Computed values

r2SCAN+rVV10 run on Sb adatom on a free-standing graphene sheet with a C monovacancy edged by 3 N dopants, one on each rim site, at the saddle point for penetration through the sheet finished: deformation energy of the sheet = 5.68 eV